{"compound": "an extra Mg atom in amorphous TaB2", "system": "relaxed from the largest voids, mean over sites", "method": "r²SCAN", "remark": "a learned potential made the glass", "Bader charge of Mg at rest [e]": 1.62, "atomic volume of Mg at its relaxed site from Bader analysis [Å³]": 4.5, "Mg magnetic moment at the energy minimum [Bohr magnetons]": 0, "d_NN of Mg at its relaxed site [Å]": 2.17}